Calculated properties

Calculations on the (11-20) CdZnO2 surface (#156) (10.1 Å thick film) with SevenNet-0 (machine-learned potential) yield a surface formation energy of 0.56 J/m2.
With PET-OMat-S (machine-learned potential), we obtain for the (110) surface of Ru2GeSi (P4/mmm) (4.2 Å film) a surface formation energy of 1.53 J/m2.
With SevenNet-0 (machine-learned potential), we obtain for the (11-20) surface of MgCdSTe (P3m1) (6.5 Å film) a surface formation energy of 0.26 J/m2.
With DFT (PBEsol), we obtain for the (11-20) surface of PbCdTe2 (R-3m) (4.4 Å film) a surface formation energy of 0.21 J/m2.